* La3AcRu [C2/m]: r²SCAN mean Bader atomic volume of lanthanum 35.1 Å3, mean Bader atomic volume of actinium 42.8 Å3, mean Bader atomic volume of ruthenium 31.5 Å3
* huangite CaAl6(SO4)4(OH)12: r2SCAN+rVV10 mean Bader atomic volume of calcium 12.1 Å3, mean Bader atomic volume of aluminum 3.2 Å3, mean Bader atomic volume of hydrogen 1.7 Å3, mean Bader atomic volume of sulfur 3.3 Å3, mean Bader atomic volume of oxygen 13.9 Å3
* FeTi4(PO4)6 [P-1]: r2SCAN+U shear modulus G 53.8 GPa, elastic modulus 140 GPa, negative ratio of transverse to axial strain 0.30, theoretical density 3.08 g/cm3, K 110 GPa, universal anisotropy index A^U 0.61
* CaAlSiH [P3m1]: r²SCAN conduction-band effective mass parallel to the ab plane 0.25 m₀, electron effective mass along [001] 1.5 m₀
* Lu3Rh9Sn3Si2 [P-62m]: r²SCAN ε2 at 0.5 eV excluding the intraband (Drude) term 59, ε2 at 0.75 eV excluding the intraband (Drude) term 44, ε2 at 1 eV excluding the intraband (Drude) term 44, ε2 at 1.25 eV excluding the intraband (Drude) term 33, ε2 at 1.5 eV excluding the intraband (Drude) term 24, ε2 at 2 eV excluding the intraband (Drude) term 19
* Ba2MnHfSe5 [Cmc2_1]: r2SCAN+rVV10 bulk modulus K 43 GPa
* KOsBr6 [R-3m]: r2SCAN+rVV10 electron density-of-states effective mass 5.4 m₀, CB effective density of states at 300 K 3.1e+20 per cm³, separation between the lowest conduction band and the next one of the same spin 0.06 eV, hole effective mass 1.3 m₀, density of states effective mass of holes 1.4 m₀, effective density of states for holes at T = 300 K 4.1e+19 per cm³
* CaScSn [P4/nmm]: r²SCAN mean Bader atomic volume of calcium 16.8 Å3, mean Bader atomic volume of scandium 15.4 Å3, mean Bader atomic volume of tin 53.8 Å3
* NaNpGeO5 [C2/c]: r2SCAN+U unsigned on-site spin magnetic moment (Np, w/ SOC) 1.71 Bohr magnetons
* CoRu4Ir4 [I4/mmm]: r²SCAN magnitude of CQ(Ru) 24.0 MHz, frequency of the uppermost Ru NQR line 7.16 MHz
* Y2Rh12Ge7 [P-6]: r²SCAN plasma frequency 2.08 eV, RMS Fermi velocity 2.82 ×10⁵ m/s, bulk resistivity × electron mean free path 35.2 ×10⁻¹⁶ Ω m², minimum plasma energy ħω_p 1.51 eV, maximum plasma frequency 2.90 eV, resistivity scaling figure of merit ρλ for the best axis 19.8 ×10⁻¹⁶ Ω m²
* CaVSi2O7 [C2]: r2SCAN+U elastic stiffness constant C46 16.8 GPa